HSE06 predicts that C on O's site near the interface of amorphous Al2O3 on amorphous In3GaZn2O8 (0.3 Å into the amorphous Al2O3 from interface 1) (remark: one site in one model; one charge is only metastable; includes a wider rearrangement of the stack; an unsure charge correction; this method missed its lab check) has a trap energy E<sub>T</sub> − E<sub>V</sub> for the +6/+4 transition, with respect to the a-In<sub>3</sub>GaZn<sub>2</sub>O<sub>8</sub> valence band of 2.69 eV.
HSE06 gives interstitial In atom in the vicinity of the a-HfO<sub>2</sub>/a-In<sub>3</sub>GaZn<sub>2</sub>O<sub>8</sub> interface (0.7 Å into the amorphous In3GaZn2O8 from interface 1, bonded to 5 O at charge +3, bonded to 1 Hf + 3 O + 1 Zn at charge +1) (remark: one site in one model; a metastable level; the glass itself may hold the carrier; this method missed its lab check) a trap energy E<sub>T</sub> − E<sub>V</sub> for the +2/+1 transition, with respect to the a-In<sub>3</sub>GaZn<sub>2</sub>O<sub>8</sub> valence band of 1.80 eV, a (+2/+1) charge transition level below the CBM of amorphous In<sub>3</sub>GaZn<sub>2</sub>O<sub>8</sub> of 0.46 eV, a trap energy E<sub>T</sub> − E<sub>V</sub> for the +2/+1 transition, with respect to the a-HfO<sub>2</sub> valence band of 2.19 eV and a (+2/+1) charge transition level below the CBM of amorphous HfO<sub>2</sub> of 3.36 eV.